Simulation summary

With SevenNet-0 (machine-learned potential), we obtain for GeSiO4 in I41md a volume per atom of 8.9 Å³/atom. With PBEsol, we obtain for SnGeSi22 in P1 a volume per atom of 20.7 Å³/atom.